OH-covered m-HfO2(-111) (terminal hydroxyls: 2.3 nm⁻², bridging hydroxyls: 2.3 nm⁻²), reaction [C6H5N]H* + Ru(EtCp)2 → [C6H5N]Ru(EtCp)* + EtCpH (Ru(EtCp)2 = bis(ethylcyclopentadienyl)ruthenium) at a full inhibitor layer of aniline (bound by aniline + OH* → C6H6N* + H2O; 4.6 per nm²), 1.31 nm² periodic slab, gas held at 10 Pa
functional: transition-state theory on optB88-vdW//r2SCAN+rVV10
remark: not checked against measurements; from a constrained structure, not a true saddle; with estimated vibrations
Arrhenius activation energy of the reaction from the adsorbed state at 250 °C: 10.56 eV
log10 of the surface reaction rate constant relative to the adsorbed state, k in s⁻¹, T = 250 °C: -88.5
log10 of the reactive sticking coefficient at 250 °C: -100.2

TiN(111), with a full layer of O in the places of the next N, and H on one O in three, carrying the product of O-H* + MoOF4 → O-MoOF3* + HF, reaction MoOF3* + H2 → MoHF3(OH)*, 0.93 nm² cell
functional: optB88-vdW//r2SCAN+rVV10
remark: not checked against measurements
transition-state energy relative to the adsorbed state: 1.77 eV
transition-state level, with the zero of energy at the separated reactants: 1.64 eV
reaction energy before product desorption, relative to the separated reactants, with the surface annealed: 0.84 eV